monoclinic HfO2 in P21/c, O self-interstitial, total magnetization (μB): 1 for q = -1, 0 for q = -2 by DD-r2SCAN (remark: one charge is never the lowest (negative U); such barriers missed their lab check, and real ones can be far lower) -> classical electron capture barrier at charge -1 from the configuration coordinate diagram 0.49 eV, electron capture barrier from Marcus theory (initial charge state -1) 0.67 eV
hydrogen-passivated silicon (110) surface outside the reaction site, reaction SiH2Cl* + H* → SiH2* + HCl(g) (elimination from an adsorbed fragment; the group's Cl leaves with the other site's H) at two bonded surface atoms (Ge-SiH2Cl and Ge-H), cell cross-section 1.25 nm² parallel to the surface by rev-vdW-DF2//r2SCAN+rVV10 (remark: not checked against measurements) -> reaction energy to the separated products at the best site found 2.26 eV